Simulation summary

Formula  System  Method  Remark  Result
SiON wet-etch step in which H<sub>3</sub>PO<sub>4</sub> cleaves the Si-N bond of the model cluster Si(OSiH<sub>3</sub>)<sub>2</sub>(NH<sub>2</sub>)-NHSiH<sub>3</sub> in water  1 M etchant, 3 more waters treated explicitly, associative channel  ωB97M-V/C-PCM//B3LYP-D4  this method missed its lab check; the change with temperature is unreliable; probably overstates the barrier, as another protonated group would leave first; ωB97M-V's Si-N barriers are far below those from measured etch rates  log10 of the Eyring rate per bond in s⁻¹ (80 °C, 1 mol/L of etchant) 6.8; log10 of the Eyring rate per bond in s⁻¹ (160 °C, 1 mol/L of etchant) 5.7
HCl attack on an In(OH)F(H<sub>2</sub>O)-NHIn(OH)<sub>2</sub>(H<sub>2</sub>O) cluster representing InN with In–N bond rupture in aqueous medium  route starting with metal binding of the new group, in 1 M pre-associated etchant with 3 extra explicit solvent waters  ωB97M-V/C-PCM//B3LYP-D4  this method missed its lab check; the change with temperature is unreliable; the metal has fewer neighbors than in many solids, so may react far more easily than its film; the metal may hold too few waters; ωB97M-V's barriers on metals are below measured ones; forms with a further bridge, which can be much lower, were left out  log10 of the Eyring rate per bond in s⁻¹ (80 °C, 1 mol/L of preassociated etchant) 1.9
HBr attack on a MoO<sub>2</sub>(OH)-OMoO<sub>2</sub>OH cluster representing MoO<sub>3</sub> with Mo–O bond rupture in aqueous medium  route starting with metal binding of the new group, in 1 M pre-associated etchant with 3 extra explicit solvent waters  LC-ωPBE-D3(BJ)/SMD//B3LYP-D4  this method missed its lab check; the change with temperature is unreliable; the vibrations don't confirm a saddle; the metal has fewer neighbors than in many solids, so may react far more easily than its film; the metal may hold too few waters; ωB97M-V's barriers on metals are below measured ones; forms with a further bridge, which can be much lower, were left out  log10 of the Eyring rate per bond in s⁻¹ (80 °C, 1 mol/L of preassociated etchant) 3.7
the aqueous cleavage of the Si-O bond of Si(CH3)2(OH)-OSi(OH)3 (a cluster model of a low-k organosilicate) by acid hydrolysis with H3O⁺  3 further explicit waters, etchant at 1 mol/L, associative path  LC-ωPBE-D3(BJ)/SMD//B3LYP-D4  this method missed its lab check; the change with temperature is unreliable; probably too high, as the hydronium must stay beside the bond  log10 of the Eyring rate per bond in s⁻¹ (80 °C, 1 mol/L of etchant) -4.0; log10 of the Eyring rate per bond in s⁻¹ (160 °C, 1 mol/L of etchant) -2.8
wet-etch step in which aqueous F⁻ breaks the Si-O bond of SiH(OH)<sub>2</sub>-OSiH<sub>3</sub> (a cluster representing HSQ)  1 M etchant, 3 more waters treated explicitly, associative channel  r2SCAN-D4/SMD//B3LYP-D4  this method missed its lab check; the change with temperature is unreliable  log10 of the Eyring rate per bond in s⁻¹ (80 °C, 1 mol/L of etchant) 4.9
Si-O bond scission in Si(OH)<sub>3</sub>-OTi(OH)<sub>3</sub> (Ti silicate cluster model) by aqueous F⁻  1 M etchant, 3 more waters treated explicitly, associative channel  LC-ωPBE-D3(BJ)/SMD//B3LYP-D4  this method missed its lab check; the change with temperature is unreliable; the metal has fewer neighbors than in many solids, so may react far more easily than its film; the metal may hold too few waters; forms with a further bridge, which can be much lower, were left out  log10 of the Eyring rate per bond in s⁻¹ (80 °C, 1 mol/L of etchant) 3.6
the aqueous cleavage of the Si-O bond of Si(OH)3-OSi(OH)3 (a cluster model of SiO2) by OH⁻  3 further explicit waters, etchant at 1 mol/L, associative path  ωB97M-V/C-PCM//B3LYP-D4  this method missed its lab check; the change with temperature is unreliable  log10 of the Eyring rate per bond in s⁻¹ (80 °C, 1 mol/L of etchant) 5.9
HF-induced splitting of the Si–N bond in a water-solvated silicon nitride cluster (Si(NH<sub>2</sub>)<sub>2</sub>F-NHSiH<sub>3</sub>)  1 M etchant, 6 more waters treated explicitly, associative channel  r2SCAN-D4/SMD//B3LYP-D4  this method missed its lab check; the change with temperature is unreliable; probably overstates the barrier, as another protonated group would leave first; ωB97M-V's Si-N barriers are far below those from measured etch rates  log10 of the Eyring rate per bond in s⁻¹ (80 °C, 1 mol/L of etchant) 4.8
the aqueous cleavage of the Ge-Si bond of GeH(OH)2-SiH3 (a cluster model of SiGe) by water  3 further explicit waters, in pure water, direct path with no adduct  DLPNO-CCSD(T)/CBS//B3LYP-D4 plus ωB97M-V/SMD solvation  this method missed its lab check; the change with temperature is unreliable; ωB97M-V's barriers for Ge and SiGe are far above those from measured etch rates  log10 of the Eyring rate per bond in s⁻¹ (80 °C, in pure water) -15.2; log10 of the Eyring rate per bond in s⁻¹ (160 °C, in pure water) -11.7
oxidation of the Ge-Si bond in the SiGe cluster model Ge(OH)<sub>2</sub>F-SiH<sub>3</sub> by aqueous peracetic acid  3 additional explicit water molecules, 1 M etchant, stepwise oxidation  r2SCAN-D4/SMD//B3LYP-D4  this method missed its lab check; the change with temperature is unreliable; a lower path may exist; ωB97M-V's barriers for Ge and SiGe are far above those from measured etch rates  log10 of the Eyring rate per bond in s⁻¹ (80 °C, 1 mol/L of etchant) 1.6
reaction of the SiO<sub>2</sub> model cluster SiF<sub>3</sub>-OSi(OH)<sub>3</sub> with OH⁻ and N(CH<sub>3</sub>)<sub>4</sub>⁺ in water that breaks the Si–O bond  with 3 extra water molecules treated explicitly, 1 mol L⁻¹ preassembled etchant, via an associative pathway  PBE0-D3(BJ)/SMD//B3LYP-D4  this method missed its lab check; the change with temperature is unreliable  log10 of the Eyring rate per bond in s⁻¹ (80 °C, 1 mol/L of preassociated etchant) 2.5
H<sub>3</sub>O⁺-mediated hydrolytic rupture of the Ge–N bond of the oxidized germanium nitride surface model Ge(OH)<sub>3</sub>-NHGe(OH)<sub>3</sub> in aqueous acid  1 M etchant, 3 more waters treated explicitly, associative channel  LC-ωPBE-D3(BJ)/SMD//B3LYP-D4  this method missed its lab check; the change with temperature is unreliable; a lower path may exist  log10 of the Eyring rate per bond in s⁻¹ (80 °C, 1 mol/L of etchant) 4.2; log10 of the Eyring rate per bond in s⁻¹ (160 °C, 1 mol/L of etchant) 3.5
the aqueous cleavage of the Ge-Si bond of GeH2(SiH3)-SiH3 (a cluster model of SiGe) by acid hydrolysis with H3O⁺  3 further explicit waters, etchant at 1 mol/L, direct path with no adduct  ωB97M-V/C-PCM//B3LYP-D4  this method missed its lab check; the change with temperature is unreliable; ωB97M-V's barriers for Ge and SiGe are far above those from measured etch rates  log10 of the Eyring rate per bond in s⁻¹ (80 °C, 1 mol/L of etchant) -19.3; log10 of the Eyring rate per bond in s⁻¹ (160 °C, 1 mol/L of etchant) -15.0
OH⁻ attack on Si(OH)<sub>3</sub>-Cl in water leading to Si–Cl cleavage  direct reaction in 1 M etchant without forming an adduct, 3 extra explicit solvent waters  LC-ωPBE-D3(BJ)/SMD//B3LYP-D4  this method missed its lab check; the change with temperature is unreliable  log10 of the Eyring rate per bond in s⁻¹ (80 °C, 1 mol/L of etchant) 7.2
aqueous cleavage of the Ti-N bond of Ti(NH2)3-NHTi(NH2)3 (a cluster model of a nitrogen-rich nitride of Ti) by acid hydrolysis with H3O⁺  hydrolysis reaction, 3 additional explicit waters, etchant concentration 1 mol/L  PBE0-D3(BJ)/SMD//B3LYP-D4  this method missed its lab check; the change with temperature is unreliable; the metal has fewer neighbors than in many solids, so may react far more easily than its film; the metal may hold too few waters; ωB97M-V's barriers on metals are below measured ones; forms with a further bridge, which can be much lower, were left out  log10 of the Eyring rate per bond in s⁻¹ (80 °C, 1 mol/L of etchant) 6.4; log10 of the Eyring rate per bond in s⁻¹ (160 °C, 1 mol/L of etchant) 7.6
aqueous cleavage of the Si-C bond of Si(OH)3-CH2NH2 (a cluster model of a low-k film, as made or after a plasma) by HF2⁻  1 M etchant, 3 more waters treated explicitly, associative channel  ωB97M-V/C-PCM//B3LYP-D4  this method missed its lab check; the change with temperature is unreliable; B3LYP-D4 and ωB97M-V disagree, so the saddle may be misplaced  log10 of the Eyring rate per bond in s⁻¹ (80 °C, 1 mol/L of etchant) -1.8